rhombohedral AlF3, vanadium substitutional on Al by DD-RSH-CAM → shortest V–F bond length, q = +2 1.73 Å, vanadium displacement from the lattice site in the +2 charge state 0.00 Å, shortest V–F bond length, q = +1 1.78 Å, vanadium displacement from the lattice site in the +1 charge state 0.00 Å, shortest V–F bond length, q = 0 1.88 Å, vanadium displacement from the lattice site in the 0 charge state 0.00 Å